{"formula": "shandite-type Rh3Tl2S2", "case": "r²SCAN geometry", "xc": "r2SCAN + Boltzmann transport with a constant mean free path", "remark": "this method missed its lab check", "nH(295 K) from the magnitude of the mean Hall coefficient [×10²² cm⁻³]": 1.12, "Hall mobility at 295 K normalized to a 1 nm mean free path [cm2/V·s]": 2.88}
{"formula": "tetragonal LaAuAl3", "sg": "I4mm", "case": "r²SCAN geometry", "xc": "r2SCAN+SOC + Boltzmann transport with a constant mean free path", "remark": "the same calculation in r2SCAN missed its lab check", "nH(295 K) from the magnitude of the mean Hall coefficient [×10²² cm⁻³]": 1.92, "Hall mobility at 295 K normalized to a 1 nm mean free path [cm2/V·s]": 1.41}
{"formula": "Y3Ru", "sg": "Pnma", "case": "r2SCAN structure, axes c < a < b", "xc": "PBEsol + Boltzmann transport with a constant mean free path", "remark": "the same calculation in r2SCAN missed its lab check", "nH(295 K) from the magnitude of the mean Hall coefficient [×10²² cm⁻³]": 1.95, "Hall mobility at 295 K normalized to a 1 nm mean free path [cm2/V·s]": 0.908}
{"formula": "rhombohedral La2Rh7", "sg": "R-3m", "case": "r²SCAN geometry", "xc": "HSE06 + Boltzmann transport with a constant mean free path", "remark": "the same calculation in r2SCAN missed its lab check; so anisotropic that a polycrystal's value can lie far from the mean", "nH(295 K) from the magnitude of the mean Hall coefficient [×10²² cm⁻³]": 5.28, "Hall mobility at 295 K normalized to a 1 nm mean free path [cm2/V·s]": 0.909}
{"formula": "tetragonal SrNi2As2", "sg": "I4/mmm", "case": "r²SCAN geometry", "xc": "r2SCAN+SOC + Boltzmann transport with a constant mean free path", "remark": "the same calculation in r2SCAN missed its lab check; so anisotropic that a polycrystal's value can lie far from the mean", "nH(295 K) from the magnitude of the mean Hall coefficient [×10²² cm⁻³]": 83.6, "Hall mobility at 295 K normalized to a 1 nm mean free path [cm2/V·s]": 0.0620}
{"formula": "skutterudite LaOs4As12", "case": "r²SCAN geometry", "xc": "r2SCAN + Boltzmann transport with a constant mean free path", "remark": "this method missed its lab check", "nH(295 K) from the magnitude of the mean Hall coefficient [×10²² cm⁻³]": 0.357, "Hall mobility at 295 K normalized to a 1 nm mean free path [cm2/V·s]": 5.59}
{"formula": "orthorhombic TaRh2", "sg": "Pnma", "case": "at the r2SCAN equilibrium geometry, lattice constants ordered b < a < c", "xc": "r2SCAN + Boltzmann transport with a constant mean free path", "remark": "this method missed its lab check", "nH(295 K) from the magnitude of the mean Hall coefficient [×10²² cm⁻³]": 0.840, "Hall mobility at 295 K normalized to a 1 nm mean free path [cm2/V·s]": 3.16}
{"formula": "Zr4CuP", "sg": "P4/mcc", "case": "r2SCAN structure", "xc": "PBEsol + Boltzmann transport with a constant mean free path", "remark": "the same calculation in r2SCAN missed its lab check", "nH(295 K) from the magnitude of the mean Hall coefficient [×10²² cm⁻³]": 4.32, "Hall mobility at 295 K normalized to a 1 nm mean free path [cm2/V·s]": 0.881}
{"formula": "orthorhombic Ir2Si", "sg": "Pnma", "case": "at the r2SCAN equilibrium geometry, lattice constants ordered b < a < c", "xc": "r2SCAN + Boltzmann transport with a constant mean free path", "remark": "this method missed its lab check; the bands' parts of the mean Hall coefficient nearly cancel, so unequal scattering could change even its sign", "nH(295 K) from the magnitude of the mean Hall coefficient [×10²² cm⁻³]": 22.4, "Hall mobility at 295 K normalized to a 1 nm mean free path [cm2/V·s]": 0.160}
{"formula": "orthorhombic MoCoB", "sg": "Pnma", "case": "at the r2SCAN equilibrium geometry, lattice constants ordered b < a < c", "xc": "r2SCAN+SOC + Boltzmann transport with a constant mean free path", "remark": "the same calculation in r2SCAN missed its lab check", "nH(295 K) from the magnitude of the mean Hall coefficient [×10²² cm⁻³]": 1.34, "Hall mobility at 295 K normalized to a 1 nm mean free path [cm2/V·s]": 1.30}
{"formula": "tetragonal La2MgCu2", "sg": "P4/mbm", "case": "r²SCAN geometry", "xc": "HSE06 + Boltzmann transport with a constant mean free path", "remark": "the same calculation in r2SCAN missed its lab check", "nH(295 K) from the magnitude of the mean Hall coefficient [×10²² cm⁻³]": 8.53, "Hall mobility at 295 K normalized to a 1 nm mean free path [cm2/V·s]": 0.445}
{"formula": "C15 Al2Ca", "case": "r²SCAN geometry", "xc": "LAK + Boltzmann transport with a constant mean free path", "remark": "the same calculation in r2SCAN missed its lab check", "nH(295 K) from the magnitude of the mean Hall coefficient [×10²² cm⁻³]": 1.98, "Hall mobility at 295 K normalized to a 1 nm mean free path [cm2/V·s]": 2.69}